DFT results

Calculations on Ga-doped antipolar orthorhombic Pbca ZrO2 with 6.25% Ga on the cation sites and 1.56% charge-compensating O vacancies on the O sites (coherent with the (111) plane of the polar phase at -1% biaxial strain, in its own most stable orientation, one SQS supercell (Zr30Ga2O63)) with HSE06 on r2SCAN+rVV10 geometries (remark: not checked against measurements; the polar phase is strongly distorted) yield an energy above the polar Pca2_1 film of 11.8 meV per formula unit. Calculations on an O atom (bonded to C, and to Hf of the surface) of intact adsorbed Mo(CO)6 on bare m-HfO2(001) surface (coverage 0.95 × 10¹⁴ cm⁻²) with r2SCAN on r2SCAN+rVV10 geometries (remark: the surface is metastable, as it has a lower form; a bond of the surface opens) yield a net Bader charge of the oxygen atom in the ground state of -1.26 e, a Bader charge on O in the core-hole state, including the charge of the hole of -0.77 e and an adsorbate Bader electron gain in the core-hole state (overstates charge transfer) of 0.16. Calculations on a W-on-Ga substitution (W_Ga) in beta-Ga2O3 (charge +1, spin 1, on the Ga site with 6 O at a mean 2.00 Å, about C1 symmetry, nucleus: W with 6 O at 1.95 to 2.11 Å, part of the defect and with the most spin) with PBEsol on HSE06 geometries (remark: transition-metal guests' couplings missed their lab check; much of the isotropic part may be the PAW potential's error; the PAW potential made test molecules' isotropic parts too large; the orbital term is left out, and may be large; the isotropic part lacks core polarization) yield a tungsten-183 isotropic HFCC of -82.8 MHz. Calculations on wz-AlN:Mg,Si with 16.7% Mg and 16.7% Si as percentages of all cation sites (film orientation (0001), biaxial strain -1%, one Al32Mg8Si8N48 SQS, switching path: uniform, via layered hexagonal) with DFT (PBEsol) (remark: not checked against measurements) yield a switching barrier E_b of 466.6 meV per formula unit, an E_reversed − E_initial (dopants fixed in place) of 0.7 meV per formula unit and a half of the polarisation reversal 2P_s along the c-axis of 138.3 μC/cm2. Calculations on a Cd-on-Si substitution (Cd_Si) in beta-N4Si3 (charge -1, spin 1/2, about Cs symmetry, nucleus: Cd with 4 N at 2.04 to 2.14 Å, part of the defect, 2.14 Å from the atom with the most spin) with DD-PBE0 on HSE06 geometries (remark: the isotropic part lacks core polarization) yield a ¹¹¹Cd isotropic hyperfine coupling constant of 65.1 MHz and a b(¹¹¹Cd) [A∥ = a + 2b] of 4.49 MHz. Calculations on inward diffusion of O at the Si-terminated C49-TiSi2(021) surface (axes a < c < b, the most weakly bound atom of an adsorbed layer of 9.8 O atoms/nm² (8 per cell), with the others left on the surface, from its most stable site on the surface to that up to 2.37 Å deep) with BEEF-vdW on rescaled rev-vdW-DF2 geometries (remark: not checked against measurements; the real surface would probably be partly covered by its own adatoms; the layer reconstructs the surface, and other reconstructions may be lower; the highest saddle may be that of a move along the surface; not the effective barrier, as the route passes a lower minimum that would trap the atom) yield a saddle-point energy relative to the initial site, ZPE not included of 1.02 eV. Calculations on the ligand transfer F* + WCl6 → Cl* + WFCl5, which hands Cl to a top Si atom (originally bonded to 3 O and 1 F) on SiO2(101) (α-cristobalite) with 4.9 F nm⁻² (in-plane supercell area: 1.63 nm2) with transition-state theory on HSE06-D3(BJ)//r2SCAN+rVV10 (remark: r2SCAN+rVV10 missed its lab check on barriers) yield a log10 of the rate per empty site in s⁻¹ for gas-phase reactant at 1 Torr crossing the barrier at 150 °C of -17.3, a log10 of the rate per empty site in s⁻¹ for gas-phase reactant at 1 Torr crossing the barrier at 250 °C of -14.0, a log10 of the rate per empty site in s⁻¹ for gas-phase reactant at 1 Torr crossing the barrier at 350 °C of -11.7, a log10 of the rate coefficient in s⁻¹ for crossing the activation barrier from the adsorbed state, 150 °C of -11.5, a log10 of the rate coefficient in s⁻¹ for crossing the activation barrier from the adsorbed state, 250 °C of -7.1 and a log10 of the rate coefficient in s⁻¹ for crossing the activation barrier from the adsorbed state, 350 °C of -4.1. Calculations on the reaction AlH3(N(CH3)3)* → AlH3* + N(CH3)3* on Al-terminated γ-TiAl(110) precovered with 3.7 CH3CH(CH3)O per nm² (1.37 nm² cell) with harmonic transition-state theory on optB88-vdW//rev-vdW-DF2 (remark: the same calculation in rev-vdW-DF2 missed its lab check on clean surfaces' barriers; the layer rearranges into a higher form than its reference, and a lower one may exist; the search may have missed a lower arrangement of the layer; the barrier may be far too high, as the top wasn't joined to the reactant; no saddle, as the path falls straight to the products; may be too fast, as any rise to the separated fragments isn't counted) yield a log10 of the probability of reaction per impinging gas molecule at 300 °C, provided the layer does not block it of -5.4. Calculations on a V_O–NH complex near the o-Hf0.5Zr0.5O2(100)/a-SiO2 interface (located 0.3 Å inside the orthorhombic Hf0.5Zr0.5O2 layer from interface 1) with hybrid DFT (HSE06) (remark: one site in one model; the passivant doesn't stay bonded at the defect; its depth differs with its charge; this method missed its lab check) yield an isotropic hyperfine coupling constant A_iso of the 14N nucleus with the most spin density, charge state +3 of 30.4 MHz. Calculations on hexagonal wurtzite GaN with 4.17% anion-site P doping (unstressed, Ga48P2N46 simulation cell, collective (uniform) polarization switching through a layered hexagonal intermediate structure) with HSE06 on r2SCAN+rVV10 geometries yield a calculated E_g (at the transition state) of 2.48 eV. Calculations on the complex formed by a N-on-O substitution and a Ti-on-In substitution (N_O–Ti_In) in cubic In2O3 (charge +3, spin 1/2, on the In site with 6 O at a mean 2.19 Å, about C1 symmetry, nucleus: In with 5 O at 2.12 to 2.17 Å and 1 N at 2.52 Å, 2.52 Å from the atom with the most spin) with r2SCAN on HSE06 geometries yield an indium-115 quadrupole coupling constant eQV_zz/h of 177 MHz and a local spin population from Voronoi analysis of 0.009 electrons. With DFT (r2SCAN), we obtain for Mg-doped Ge (Fd-3m, 6.8×10²⁰ cm⁻³, 1.56 at.% substitutional Mg) (periodically repeated neutral dopants, lattice constants fixed at the undoped r2SCAN values, no SOC, L-point conduction band edge) (remark: the same calculation in HSE06 missed its lab check; the band edge that is followed isn't the host's outermost in this method) a calculated Δ(E_C − E_V) on doping for the host-like band edges of -0.127 eV. With hybrid DFT (HSE06), we obtain for a Pb-on-In substitution (Pb_In) in ordered In0.25Al0.75P (P-43m, #215) (atomically ordered alloy) (remark: a lower state may be missing; this method missed its lab check on levels) a zero-phonon energy for hole capture at a centre of charge 0 of 1.81 eV, a d_FC (hole capture, initial charge state 0) of 0.22 eV, an avg. phonon energy (h⁺ capture at q = 0) of 41 meV, a lower bound to the Huang-Rhys S factor for hole capture at a centre in charge state 0 of 5.4, a classical hole capture barrier (q = 0) of 2.87 eV and a free-to-bound emission peak (radiative hole capture, initial q = 0) of 1.59 eV. Calculations on a Ga atom (bonded to 5 O; 3.63 Å from the defect) at an O vacancy holding one H (charge -1; as H on metal; the missing O was bonded to 2 Ga and 1 Zn; nearest metals Ga at 1.4 Å, Ga at 1.8 Å, Zn at 2.8 Å, Ga at 3.2 Å and Ga at 3.3 Å) in amorphous Ga-Zn oxide (Ga:Zn = 5:1) with DFT (r2SCAN) (remark: such values missed their lab check; a learned potential made the glass; metals trap two of the electrons) yield a ⁷¹Ga C_Q of 14.0 MHz and a η (EFG) of 0.73. Calculations on the recoil ejection of H2O from the surface of amorphous InGaZnO4 slab, bare before 6.0 HCl per nm² were added (COM kick to H2O along the outward normal, E_recoil = 2.936 eV, 1 O-Ga bond to slab, group's O at depth 1.87 Å from topmost atom, A_cell = 1.16 nm², T = 0 K, one run) with r2SCAN molecular dynamics (remark: may be off, as the trajectory didn't conserve energy well; a learned potential made the glass) yield a perpendicular kinetic energy E_⊥ of H2O at 10.3 fs of 2.21 eV, a perpendicular kinetic energy E_⊥ of H2O at 20.8 fs of 1.38 eV, a perpendicular kinetic energy E_⊥ of H2O at 35.8 fs of 0.79 eV, a perpendicular kinetic energy E_⊥ of H2O at 55.3 fs of 0.47 eV, a perpendicular kinetic energy E_⊥ of H2O at 80.8 fs of 0.31 eV and a perpendicular kinetic energy E_⊥ of H2O at 110.8 fs of 0.25 eV. With hybrid DFT (HSE06), we obtain for a Cr-on-B substitution (Cr_B) in c-BN (charge 0, spin 3/2, about C2v symmetry, nucleus: B with 4 N at 1.53 to 1.58 Å, 2.6 Å from the atom with the most spin, mean of 2 alike) (remark: in a test radical the isotropic part was over 25% off the all-electron value) a smallest-magnitude ¹¹B A-tensor principal component of 3.92 MHz, a middle ¹¹B hyperfine tensor eigenvalue (ordered by magnitude) of 3.94 MHz, a principal ¹¹B hyperfine coupling constant with the largest absolute value of 7.97 MHz and a core-polarization contribution to the ¹¹B isotropic hyperfine coupling constant of -0.30 MHz.